Within r²SCAN+rVV10, SiCl2 bound to hydroxylated α-Al2O3(0001), areal density of bridging OH 15.3/nm² (molecularly adsorbed at 0.73 per nm²) is found to have a shortest bond from adsorbate Si to surface O of 1.80 Å, a shortest hydrogen bond (O-H···Cl, from the surface's H to the acceptor) of 2.32 Å and a largest change in Si-Cl bond length on adsorption of 0.106 Å.
Within ωB97M-V/SMD//B3LYP-D4, the aqueous cleavage of the Si-H bond of Si(NH2)3-H (a cluster model of hydrogen-rich nitride or polysilazane) by OH⁻ (3 added explicit waters, c(etchant) = 1 mol/L, along the associative path) (remark: this method missed its lab check) is found to have a Gibbs energy of the reactant complex relative to the separated reactants (25 °C) of 30.8 kJ/mol, a Gibbs energy of the first transition state relative to the separated reactants (Si-O forms and H transfer, 25 °C) of 63.8 kJ/mol, a Gibbs energy of the first intermediate relative to the separated reactants (adduct, 25 °C) of 29.3 kJ/mol, a Gibbs energy of the second transition state relative to the separated reactants (Si-H breaks, 25 °C) of 52.2 kJ/mol, a Gibbs energy of the second intermediate relative to the separated reactants (with the bond broken and a new group on the center, 25 °C) of 19.8 kJ/mol and a Gibbs energy of the third transition state relative to the separated reactants (H transfer, 25 °C) of 21.9 kJ/mol.
Within ωB97X-D3(BJ), gaseous GaCl⁺ (doublet, cation of: gallium monochloride) is found to have a zero-point energy of 0.027 eV and a harmonic wavenumber of 438 cm-1.
Within harmonic transition-state theory on optB88-vdW//rev-vdW-DF2, the reaction CH3NH* → CH3* + NH* on Si/Ti-terminated C54-TiSi2(131) (axes a < b < c) (remark: the same calculation in rev-vdW-DF2 missed its lab check on barriers) is found to have a log10 of the forward rate constant in s⁻¹ (200 °C) of 0.8, a log10 of the forward rate constant in s⁻¹ (300 °C) of 3.0, a log10 of the forward rate constant in s⁻¹ (400 °C) of 4.5 and a log10 of the backward rate constant in s⁻¹ (300 °C, per site at unit coverages) of -5.8.
an isolated neutral Mo–Sb atom pair (lowest electronic state found, head-on collision, vs. center-of-mass energy) was studied in scalar-relativistic ωB97M-V (remark: not checked against measurements), where its distance of closest approach (at 1 eV) equals 2.042 Å, its distance of closest approach (at 3 eV) equals 1.941 Å, its distance of closest approach (at 10 eV) equals 1.758 Å, its distance of closest approach (at 30 eV) equals 1.527 Å, its distance of closest approach (at 100 eV) equals 1.224 Å and its distance of closest approach (at 300 eV) equals 0.954 Å.
Within scalar-relativistic PBE0, an isolated neutral Al–Ir atom pair (pair energy minus the sum of the isolated-atom energies, lowest state found) (remark: not checked against measurements; lacks spin-orbit coupling, which matters here) is found to have an interaction energy (0.9 Å apart) of 179.4 eV, an interaction energy (1 Å apart) of 112.1 eV, an interaction energy (1.1 Å apart) of 70.21 eV, an interaction energy (1.2 Å apart) of 43.55 eV, an interaction energy (1.3 Å apart) of 26.70 eV and an interaction energy (1.4 Å apart) of 15.91 eV.
the reaction Ti(N(CH3)2)2(NH3)* → Ti(N(CH3)2)2(NH2)* + H* on N/Ti-terminated TiN(100) was studied in r²SCAN+rVV10//rev-vdW-DF2 (remark: this method puts whole depositions too far uphill), where its reaction energy (each species adsorbed separately) equals -0.39 eV.
the reaction 3/2 Ru(s) + O3(g) → 3/2 RuO2(s) was studied in r²SCAN+rVV10//rev-vdW-DF2 (remark: not checked against measurements), where its electronic reaction energy equals -7.40 eV, its reaction free energy with each gas at 1 bar (200 °C) equals -6.32 eV, its reaction free energy with each gas at 1 bar (300 °C) equals -6.11 eV and its reaction free energy with each gas at 1 bar (400 °C) equals -5.90 eV.
dissociative ionization of gaseous TaO2I into TaO2 + I⁺ + 2 e⁻ by electron impact was studied in r²SCAN-D4//ωB97X-D3(BJ) (remark: not checked against measurements; includes a large, rough spin-orbit shift), where its thermochemical threshold energy at 0 K equals 13.58 eV.
A vacant Ge site (Va_Ge) in zinc-blende SiGe (an ordered alloy, charge -2, spin 1, about D2d symmetry, nucleus: Ge with 4 Si at 2.40 to 2.41 Å, 6.26 Å from the atom with the most spin, mean of 8 alike) was studied in PBEsol on HSE06 geometries (remark: a lower, rearranged state exists; the state is in doubt), where its net spin on the atom (in its Voronoi cell) equals 0.007 electrons.
Within r2SCAN, an O atom (neighbours Ga at 1.87 Å (which has 5 O), In at 2.09 Å (6 O), In at 2.19 Å (4 O), In at 2.40 Å (6 O); 3.58 Å from the defect) at an O vacancy (charge +1; the missing O was bonded to 2 In and 1 Ga; nearest metals In at 2.0 Å, Ga at 3.1 Å, In at 3.1 Å, Ga at 3.2 Å and Ga at 3.2 Å) in amorphous In-Ga-O with In:Ga = 1:1 (remark: a learned potential made the glass; this form is never the stable one in HSE06) is found to have a net s spin on the atom (in its PAW sphere) of 0.008 electrons and a net p spin on the atom (in its PAW sphere) of 0.060 electrons.
The reaction O-SiMe3* + H2O2 → O-SiMe2(OMe)* + H2O (oxidant's insertion; following O-H* + SiMe3(NMe2) → O-SiMe3* + HNMe2; the grafted Si is bonded to one O of the surface) on α-cristobalite SiO2(101) with single silanols (one OH per surface Si) at 4.9 per nm² (lateral cell area of 1.63 nm²) was studied in transition-state theory on HSE06-D3(BJ)//r²SCAN+rVV10 (remark: not checked against measurements), where its log10 of the rate of crossing the barrier in s⁻¹ (from the gas at 1 Torr, per free site, 100 °C) equals -15.7, its log10 of the rate of crossing the barrier in s⁻¹ (from the gas at 1 Torr, per free site, 200 °C) equals -12.4, its log10 of the rate of crossing the barrier in s⁻¹ (from the gas at 1 Torr, per free site, 300 °C) equals -10.2, its log10 of the rate of crossing the barrier in s⁻¹ (from the gas at 1 Torr, per free site, 400 °C) equals -8.6, its log10 of the rate constant of crossing the barrier in s⁻¹ (from the adsorbed state, 100 °C) equals -13.0 and its log10 of the rate constant of crossing the barrier in s⁻¹ (from the adsorbed state, 200 °C) equals -7.9.
Ni-substituted Rh(111) (one host atom replaced in the top layer) was studied in BEEF-vdW on rescaled rev-vdW-DF2 geometries (remark: the same calculation in rev-vdW-DF2 missed its lab check on pure metals), where its substitution energy (Ni taken from ferromagnetic solid Ni, Rh returned to solid Rh) equals 0.08 eV and its segregation energy (from the like site 4.3 Å deep, negative if this site is favored) equals -0.19 eV.
Within r²SCAN+rVV10, an unsupported 8-cation-layer Hf0.5Zr0.5O2 (110) slab cleaved from the monoclinic P21/c phase (interleaved Hf and Zr atomic planes, adsorbate-free) (remark: not checked against measurements) is found to have a mean cation Bader charge in cation layer 1 (counted from the face with the higher vacuum level) of 2.59 e, a mean cation Bader charge in cation layer 2 (counted from the face with the higher vacuum level) of 2.64 e, a mean cation Bader charge in cation layer 3 (counted from the face with the higher vacuum level) of 2.66 e, a mean cation Bader charge in cation layer 4 (counted from the face with the higher vacuum level) of 2.66 e, a mean cation Bader charge in cation layer 5 (counted from the face with the higher vacuum level) of 2.66 e and a mean cation Bader charge in cation layer 6 (counted from the face with the higher vacuum level) of 2.66 e.
Within r2SCAN, an O vacancy with added H and F near the interface of amorphous Al2O3 on amorphous InGaZn4O7 (0.1 Å into the amorphous Al2O3 from interface 1) (remark: one site in one model; this method missed its lab check) is found to have a O-H bond length (charge state +2) of 0.976 Å, a harmonic O-H stretch wavenumber (charge state +2) of 3548 cm-1, an anharmonic O-H stretch wavenumber (charge state +2) of 3342 cm-1, a harmonic O-D stretch wavenumber (charge state +2) of 2583 cm-1 and an anharmonic O-D stretch wavenumber (charge state +2) of 2473 cm-1.
The (0001) surface plane of Ni2Al3 (P-3m1) (outer planes as cut: Al/Ni/Al/Al at depths of 0.0/0.7/1.7/3.2 Å, axes: 4.0 × 4.0 × 4.9 Å) was studied in rev-vdW-DF2 (remark: not checked against measurements), where its work function equals 4.45 eV.